Simulation summary

We ran DFT (PBEsol) on a (110) thin film of Cr2Mg2O7 (roughly 15 angstroms thick, using the ordered phase's crystallographic axes, outermost oxygen atoms replaced by sulfur) (remark: doubtful: the gap is so narrow that the bands may be crossed or inverted) and found that its theoretical energy band gap is 0.12 eV.
When selenium-site phosphorus (PSe) (3-fold site) in monoclinic CdTlRbSe2 in C2/m (1-in-12 replacement) is calculated with HISS (remark: doubtful), the theoretical maximum gap around the Fermi energy is 1.192 eV.
When iridium-site cobalt (CoIr) in rhombohedral RhIr in R-3m (1-in-16 replacement) is calculated with DFT (r2SCAN) (remark: doubtful), the M_tot per cell is 2.283 μB.
When a (0001) slab of hexagonal CuPd3 in P6_3/mmc (film thickness 8.9 Å) is calculated with DFT (r2SCAN), the average nearest-neighbour interatomic distance is 2.676 Å, the vertical distance between the film's topmost and bottommost nuclei is 6.704 Å and the shortest nearest-neighbor distance is 2.666 Å.